formula; symmetry; theory; heat capacity per unit mass at constant volume and 298 K [J g⁻¹ K⁻¹]
NiTi2O10P2; P21/c; r²SCAN+U; 0.656
ZnAl2Se4; Fd-3m; r²SCAN; 0.371
RuGaF6; R-3; r²SCAN; 0.571
Nb2SrO4; Pbcm; r²SCAN; 0.393
Pb2LiNa3O6; C2/m; r²SCAN; 0.431
Ni3PtO8B2; C2/m; r²SCAN+U; 0.442
DyRbO2; R-3m; r²SCAN; 0.312
C6H10EuN3O11P2; C2/c; r²SCAN+rVV10; 0.723